Computed values

Calculations on the point defect V_{Te}⁰ (site 3 of 4) in Sb4SSeTe4 [R3m] (40-atom simulation cell) with r2SCAN+D3(BJ) yield an average outward displacement of the defect's nearest neighbors of -0.249 angstrom and a maximum host-atom displacement of 0.267 angstrom. With LDA, we obtain for the (010) Au3InAl surface [P2_1/m] (d_slab = 4.3 Å) (remark: doubtful: it includes the strain energy of another functional's geometry) a specific surface energy of 1.23 J m⁻². Calculations on a (100)-oriented slab of Ir4Al (thickness ≈ 9 Å, indexed as {310} in the underlying cubic cell, Cu substituted for the outermost Ir) with HSE yield a calculated electronic band gap of 0.00 eV. With MACE-MPA-0 (machine-learned potential), we obtain for TaRhCu4 [F-43m] a Poisson's ratio (Voigt–Reuss–Hill average) of 0.313, a longitudinal sound velocity v_l (polycrystalline) of 5.188 km s⁻¹, a polycrystalline transverse sound velocity of 2.708 km s⁻¹ and a Θ_D (elastic) of 385.9 K. Calculations on the (10-10) Fe7GaAl4 surface [P-3m1] (d_slab = 10.5 Å) with LDA yield a net spin moment of 1.11 Bohr magnetons per atom. Calculations on Cd2Zn3S4Se [Imm2] with GGA-PBEsol (remark: without LO-TO splitting) yield a maximum zone-center phonon frequency (no LO-TO splitting) of 312 cm^-1. With r²SCAN, we obtain for the point defect V_{Se}⁰ (site 2 of 2) in Cd7S4Se2Te [R3m] (42-atom simulation cell) a calculated maximum bandgap in the neighbourhood of the Fermi energy of 0.381 eV and a calculated energy of the lowest unoccupied state relative to the highest occupied state of 0.381 eV. With GGA-PBEsol, we obtain for the (11-20) MgPtO3 surface [R3c] (d_slab = 7.7 Å) a specific surface energy of 1.96 J m⁻². Calculations on U4Ir4GaSn [P4/m] with HSE (remark: doubtful: it includes the strain energy of another functional's geometry) yield an enthalpy of formation of -0.84 eV atom⁻¹. With HSE, we obtain for the point defect In_{Ag} in Mg3Ag2Ga9 [C2/m] (substituted fraction x = 1/4) a substitution energy of 0.79 eV. Calculations on a neutral Pd-on-Se antisite in PdBiSe [P213] (24-atom cell, from the pure elements) with GGA-PBEsol yield a formation energy of 1.41 eV. Calculations on the (11-20) surface of CoCuIn3 [P3m1] (4.4 Å film) with GGA-PBEsol yield a specific surface energy of 1.02 J m⁻². Calculations on the (010) Au3In5Sn surface [Imm2] (d_slab = 13.9 Å) with HSE yield an average DOS within approximately ±0.2 eV of the Fermi level of 0.355 states/eV per atom. Calculations on the point defect Ca_{Mg} in MgY2Rh [P4/mmm] (substituted fraction x = 1/8) with HSE yield an average DOS within approximately ±0.4 eV of the Fermi level of 0.596 states/eV per atom. Calculations on the point defect V_{Au}⁰ in Au3InSnBi [R3] (24-atom simulation cell) with GGA-PBEsol yield an average outward displacement of the defect's nearest neighbors of 0.048 angstrom and a maximum host-atom displacement of 0.282 angstrom. With r2SCAN+D3(BJ)-ATM, we obtain for the (10-11) surface of Ti4C [R-3m] (7.7 Å film) (remark: doubtful: it includes the strain energy of another functional's geometry) a specific surface energy of 2.49 J m⁻². Calculations on the (100) Mg2Au2Ag3 surface [C2/m] (d_slab = 13.2 Å) with MS0 (remark: doubtful: it includes the strain energy of another functional's geometry) yield a specific surface energy of 1.19 J m⁻². With r2SCAN+rVV10, we obtain for the point defect Si_{Al} (site 1 of 3) in AgAl5 [P-3m1] (substituted fraction x = 1/20) a substitution energy of 0.58 eV. Calculations on the (110) YSc2Pd3 surface [P4/mmm] (d_slab = 4.7 Å) with PET-OMAD-S (machine-learned potential) yield a specific surface energy of 1.05 J m⁻². With HSE, we obtain for the (100) GaAl4PAs4 surface [Imm2] (d_slab = 8.0 Å) an ionization energy of 5.87 eV. Calculations on the (11-20) Y2ScN3 surface [P-3m1] (d_slab = 8.4 Å) with HSE yield a mean nearest-neighbor separation of 2.234 angstrom, a film thickness (nucleus to nucleus) of 6.695 angstrom and a shortest interatomic contact of 2.127 angstrom. Calculations on ZrCl2Br2 [P2/c] with r2SCAN+D3(BJ) yield a VRH shear modulus G of 5.78 GPa, a Hill-averaged Young's modulus of 14.93 GPa and a Poisson's ratio (Voigt–Reuss–Hill average) of 0.292. Calculations on a sheet of Hf2PtSe4Te2 [Cm] (1 layer) with HSE06+D3 yield a mean nearest-neighbor separation of 2.606 angstrom, a thickness between the outermost atoms of 3.464 angstrom, a lattice parameter a of 3.805 angstrom and a b-axis lattice constant of 19.09 angstrom. With r2SCAN+SOC, we obtain for the (110) surface of TiRu2Ge [Fm-3m] (10.6 Å film) an average DOS within approximately ±0.2 eV of the Fermi level of 0.426 states/eV per atom.